[SOGGA] Sc2AgGa (P4/mmm): theoretical band-gap energy = 0.00 eV
[HSE] BaCaTe4(100) slab (P4/nbm), 13.8 Å film: theoretical band-gap energy = 1.48 eV
[HSE] K2NiF4-type dicalcium silicate (I4/mmm): theoretical band-gap energy = 6.15 eV
[HSE12s] InAl3N2As2 (P3m1): theoretical band-gap energy = 0.00 eV
[OFR2] CrMoAg6S8 (Amm2) (remark: doubtful: so small a gap may close between the k-points): theoretical band-gap energy = 0.06 eV
[GGA-PBEsol] PtPd5Ag4(110) slab (P4/mmm), 7.9 Å film: theoretical band-gap energy = 0.00 eV
[HSE] gadolinium cuprate (Gd2CuO4) (I4/mmm), (100) facet, 7.7 Å film: theoretical band-gap energy = 0.00 eV; vs lab value: bulk Gd2CuO4 (I4/mmm): optical gap 1.36 eV
[HSE] SrCaAg(001) slab (C2/m), 21.7 Å film: theoretical band-gap energy = 0.00 eV
[HISS] silicon carbide (SiC) (R3m), nanosheet, 1 layer: theoretical band-gap energy = 3.68 eV; vs lab value: bulk SiC (α, P63mc): band gap 3.0 eV (300 K, indirect)
[GGA-PBEsol] SrCa5Zn4Ga2 (P3m1): theoretical band-gap energy = 0.00 eV
[HSE] IrPdCoNiSi2 (Pmm2): theoretical band-gap energy = 0.00 eV
[HSE] SnZnSeTe (P6_3mc), nanosheet, 2 layers: theoretical band-gap energy = 0.93 eV